Computed values

formula, system, theory, remark, ΔE_ads (negative means binding) [eV]
Ti(OiPr)4 adsorbed on amorphous InGaZnO4 with 6.9 OH per nm², "coverage 0.43 per nm², intact", rev-vdW-DF2//r2SCAN+rVV10, "not checked against measurements; partly dissociated, with a bond stretched by over 18%; one small patch, and a learned potential made the glass; the surface is metastable, as it has a lower form; a bond of the surface opens", -2.29